DFT results

OH-terminated amorphous SiO2 (4.1 OH nm⁻²), band of the twist of CH2 bonded to C and N (mixed with the wag of CH2 bonded to C and N; the higher in wavenumber of 2 such; one mode per cell) at the reacting site before the step (O)2Hf(NEtMe)2* + H2O → (O)2Hf(NEtMe)(OH)* + HNEtMe (earlier: Hf(NEtMe)4 binds at O-H and loses NEtMe as HNEtMe, then the grafted group loses NEtMe as HNEtMe to another O-H), lateral cell size 1.5 nm² | rev-vdW-DF2 (remark: not checked against measurements; one small patch, and a learned potential made the glass) | IIR per cell (E ⊥ surface): 2.9 km/mol